Computed values

| crystal | space group | case | theory | remark | result |
|---|---|---|---|---|---|
| Ti2InN | R-3m | (10-14) surface | DFT-r2SCAN | - | work function Φ 3.71 eV |
| Ce2O2Se | #164 | temperature: 300 | Boltzmann equation in r2SCAN | - | mean relative spectral width of the phonon modes at 300 K from Boltzmann transport theory at the r²SCAN level 2.10 %; ratio of coherence conductivity κ_c to total lattice thermal conductivity κ_L at 300 K (BTE with the r2SCAN functional) 1.67 % |
| ordered Cd0.5Zn0.5Sb | #14 | - | strained cells' stresses (r2SCAN) | - | longitudinal modulus C_L as entered in AMSET 86 GPa |
| CoBO3 | R-3c | - | r2SCAN+U+rVV10 | - | bulk modulus 248 GPa |
| InAs7Se12 | #26 | carriers: electrons | HSE06 with spin-orbit coupling where it matters, at 300 K | - | conduction-band DOS effective mass from HSE06 1.13 m_e |
| ZnSc8Hf3Ti4N16 | #160 | - | DFT-r2SCAN | - | ΔE_f -1.96 eV/atom |
| ilmenite-type NaNbO3 | R-3 | - | DFT-r2SCAN | without LO-TO splitting | ω_max(Γ) 795 cm⁻¹ |
| LiSi3B6 | #64 | - | time-dependent r2SCAN | - | main peak position of the TDDFT energy-loss function 19.8 eV |
| Mg6Ti2VO5N4 | P2/c | - | DFT-r2SCAN | - | total magnetic moment per atom 0.00 μB/atom |
| Sr2ZrNbO6 | P21/c | - | DFT-r2SCAN | - | bulk modulus 167 GPa |
| Ca4LaBiTa2O12 | #4 | temperature: 300 | Boltzmann equation in r2SCAN | - | orientationally averaged κ_lat at 300 K from r2SCAN 1.76 W/m·K; r2SCAN average phonon linewidth-to-frequency ratio at 300 K 3.8 %; ratio of coherence conductivity κ_c to total lattice thermal conductivity κ_L at 300 K (BTE with the r2SCAN functional) 35.32 % |
| AgCuO2 | #194 | - | Boltzmann equation in r2SCAN+U | - | wave-like tunneling fraction of the lattice thermal conductivity at 300 K from the Boltzmann transport equation with r2SCAN+U 0.72 %; average phonon linewidth-to-frequency ratio at 300 K from the Boltzmann transport equation with r2SCAN+U 0.82 % |